SiH2 adsorbed on W(110)
functional: rev-vdW-DF2
minimum bond length from adsorbed-species silicon to surface tungsten: 2.47 angstrom
minimum bond length from adsorbed-species hydrogen to surface tungsten: 1.83 angstrom
max. Si-H bond length (adsorbate): 1.74 angstrom